DFT results

With DFT (r2SCAN), we obtain for the ScYN₂ (010) surface (C2/m, No. 12) (film thickness 8.3 Å) an electron affinity χ of 2.39 eV.
With DFT (PBEsol), we obtain for As substituting for Se in Mg2SSe (P-4m2) (1 in 8) a computed widest DOS gap near the Fermi level EF of 1.822 eV and a computed electronic gap between occupied and empty levels of 0.000 eV.
With DFT (PBEsol), we obtain for Pb₆S₅Se (C2/m, No. 12) a cell parameter a of 13.28 angstrom, a cell length b of 5.936 angstrom, a cell length c of 8.399 angstrom, a mass per unit volume of 7.841 g/cm³, an average distance from each atom to its closest neighbor of 2.947 angstrom and an angle between the a and c axes of the conventional cell of 108.4 deg.
Calculations on the NiPdSi₂ (100) surface (Pmn2₁, No. 31) (film thickness 6.8 Å) with MACE-MPA-0 (machine-learned potential) yield a surface energy of 1.53 J/m^2.